First-principles data

Ni₇Rh in Fm3̄m by DFT (r2SCAN) → mean density of states in a window of roughly ±0.2 eV centred on EF 1.196 states/eV per atom, spin polarisation in the vicinity of the Fermi level -73.95 %, maximum spin magnetic moment on a single atom 0.932 μB
Co₃NbZn₂ in P4/mmm by PBEsol+SOC → mean density of states in a window of roughly ±0.2 eV centred on EF 0.918 states/eV per atom, maximum spin magnetic moment on a single atom 0.115 μB, largest single-atom μ_orb (magnitude) 0.008 μB
La₃RuSn in Pm3̄m, pressurized to 4 GPa by hybrid DFT (HSE06) → mean density of states in a window of roughly ±0.2 eV centred on EF 0.372 states/eV per atom
B2 MnPd in Pm3̄m, (111) biaxial strain, ε = -1% by r²SCAN+SOC (remark: not the ground state) → mean density of states in a window of roughly ±0.2 eV centred on EF 0.505 states/eV per atom, maximum spin magnetic moment on a single atom 4.088 μB, largest single-atom μ_orb (magnitude) 0.025 μB [measured: unstrained MnPd (CuAuI type, P4/mmm): ordered moment 4.4 μB (for Mn, 298 K, neutron diffraction)]
Co₄MgSc₂Zn in Amm2 by DFT-PBEsol → mean density of states in a window of roughly ±0.2 eV centred on EF 0.807 states/eV per atom
CaLaSe₂ in P4/mmm, (001) biaxial strain, ε = +1.5% by HSEsol+SOC → mean density of states in a window of roughly ±0.2 eV centred on EF 0.254 states/eV per atom, Fermi velocity averaged over the Fermi surface 8.877 10⁵ m/s, strain energy Es 6.488 meV/atom, average in-plane stress (σxx + σyy)/2 (tensile > 0) 2.500 GPa
O₃Sc₂Ti in P3̄m1, in the unit cell of Sc₂TiN₃ by TM → mean density of states in a window of roughly ±0.2 eV centred on EF 0.482 states/eV per atom
Al₅Cu₃NiRh in P4mm by BEEF-vdW → mean density of states in a window of roughly ±0.2 eV centred on EF 0.325 states/eV per atom